A surface Al atom (bonded to 5 O, and to S of the adsorbate; 2.0 Å below the adsorbate-free surface's top heavy atom) beside intact adsorbed HexSH on a-Al2O3 with OH coverage of 7.2 nm⁻² (at a coverage of 0.45/nm²) was studied in PBEsol ΔSCF on r2SCAN+rVV10 geometries (remark: its lab check passed, but had no case like this; one small patch, and a learned potential made the glass; the surface is metastable, as it has a lower form), where its Al 2p3/2 binding energy shift relative to the substrate peak equals 0.53 eV. A surface Al atom (bonded to 3 N, and to C of the adsorbate; 1.8 Å below the adsorbate-free surface's top heavy atom) beside reacted ZnEt2 (split into C2H5Zn (on F) and C2H5 (on Al)) on AlN(0001) slab with three F adatoms per four first-layer Al atoms (at a coverage of 1.00/nm²) was studied in PBEsol ΔSCF on r2SCAN+rVV10 geometries (remark: its lab check passed, but had no case like this; the slab has an unscreened polarization field; the slab's own field lowers the top's lines by roughly 0.55 eV against the substrate's; other products may be lower), where its Al 2p3/2 binding energy shift relative to the substrate peak equals 0.42 eV.